First-principles data

When a (11-20)-oriented PdIrRu surface in P3m1 (film thickness 4.1 Å) is calculated with LDA (remark: doubtful: it includes the strain energy of another functional's geometry), the E_surf is 3.37 J/m2.
We ran r2SCAN+rVV10 on a (11-20)-oriented Sn2PbS3 surface in P-3m1 (film thickness 8.2 Å) (remark: doubtful: it includes the strain energy of another functional's geometry) and found that its E_surf is 0.29 J/m2.
When a (100)-oriented PdBaO3 surface in C2/m (film thickness 9.7 Å) is calculated with r2SCAN+SOC, the E_surf is 0.51 J/m2.
When the (001) surface of Hf2Au3 in P4/nmm (14.9 Å film) is calculated with HSE06 (remark: doubtful: it includes the strain energy of another functional's geometry), the E_surf is 2.97 J/m2.
We ran PBEsol+D3(BJ) on a (100)-oriented Al2CuAgTe4 surface in I-42m (film thickness 15.2 Å) (remark: doubtful: it includes the strain energy of another functional's geometry) and found that its E_surf is 1.16 J/m2.
We ran r2SCAN on a (001)-oriented Al2NiTi surface in Cmcm (film thickness 6.2 Å) and found that its E_surf is 2.35 J/m2.
We ran HISS on the (110) surface of TaFe in Pm-3m (10.7 Å film) (remark: doubtful: it includes the strain energy of another functional's geometry) and found that its E_surf is 2.84 J/m2.
We ran PET-OMAD-S (machine-learned potential) on a (11-20)-oriented BiY4Mg3 surface in R-3m (film thickness 8.0 Å) and found that its E_surf is 0.85 J/m2.
When a (10-11)-oriented Al4Cu2Ag surface in R-3m (film thickness 12.0 Å) is calculated with PBEsol, the E_surf is 1.22 J/m2.
We ran r2SCAN on a (110)-oriented Al2Ru3Mo surface in P4/mmm (film thickness 8.4 Å) and found that its E_surf is 2.55 J/m2.
We ran PBEsol on the (11-20) surface of Rh2CoAl in P3m1 (4.0 Å film) and found that its E_surf is 2.44 J/m2.
We ran r2SCAN+rVV10+SOC on the (10-10) surface of HfZr2C3 in P-3m1 (5.7 Å film) and found that its E_surf is 4.15 J/m2.
When the (110) surface of Cr3CN in Cmcm (5.3 Å film) is calculated with PET-OMat-S (machine-learned potential), the E_surf is 2.47 J/m2.
We ran mBEEF on a (11-20)-oriented Al3Cu3Ag surface in R3m (film thickness 6.9 Å) (remark: doubtful: it includes the strain energy of another functional's geometry) and found that its E_surf is 1.03 J/m2.
We ran LDA on a (10-10)-oriented Cd3S2Se surface in P63mc (film thickness 10.9 Å) (remark: doubtful: it includes the strain energy of another functional's geometry) and found that its E_surf is 0.42 J/m2.
We ran r2SCAN+SOC on a (010)-oriented SnCu2Pd2 surface in C2/m (film thickness 8.0 Å) (remark: doubtful: it includes the strain energy of another functional's geometry) and found that its E_surf is 1.33 J/m2.